According to PET-OMat-S (machine-learned potential), SrAu5Zn [I-4m2] (remark: without LO-TO splitting) has a highest Γ-point phonon frequency of 170 1/cm.